DFT results

Zn5CdTe3Se3 (Cm)
functional: Stillinger-Weber (force field)
polycrystalline shear modulus in the Voigt-Reuss-Hill approximation: 29.17 GPa
Young's modulus (Voigt–Reuss–Hill average): 76.29 GPa
highest zone-center phonon frequency of the computed cell: 308.3 1/cm
Poisson's ratio (Hill): 0.308
longitudinal wave velocity of the polycrystalline aggregate: 4.347 km/s
polycrystalline transverse sound velocity: 2.291 km/s

3C-SiC (F-43m), substitutional B impurity at the Si site, 1 of 27 replaced
functional: DFT-PBE
ΔE_sub: 2.4 eV

Pb2SnSi3Ge6 (10-10) surface (P31m), 12.4 Å slab
functional: MACE-MPA-0+D3(BJ) (machine-learned potential)
surface formation energy: 0.7 J/m2

AgLi3Cl3Br (100) surface (I4mm), 7.8 Å slab
functional: HSE03
theoretical E_gap: 4.0 eV

AlGaPAs (Pmm2), substitutional In impurity at the Al site, 1 of 8 replaced
functional: SevenNet-l3i5 (machine-learned potential)
ΔE_sub: 0.8 eV

Ca3GeO (Imma), substitutional Bi impurity at the Ge site, 1 of 6 replaced
functional: DFT (LDA)
theoretical highest occupied to lowest unoccupied eigenvalue gap: 0.000 eV

In3PSb2 (010) surface (Imm2), 13.4 Å slab
functional: DFT-PBE
EA: 4.2 eV

AlGa3P4 (Pmm2), neutral Al vacancy, relative to the pure elements, supercell of 32 atoms
functional: SevenNet-0 (machine-learned potential)
E_form: 3.4 eV